Calculated properties

SOGGA gives the ZnSr$_2$Ba(110) surface (P4/mmm) (thickness t = 8.4 Å) (remark: doubtful: it includes the strain energy of another functional's geometry) a surface energy per unit area of 0.45 J/m². DFT-r2SCAN predicts that a neutral nitrogen vacancy (next to 1 Ge and 3 Zr) in Zr$_3$Ge$_2$SiN$_8$ (Imm2) (28-site supercell) has an average nearest-neighbor outward relaxation at the defect site of 0.024 Å and a greatest distance moved by any host atom of 0.622 Å.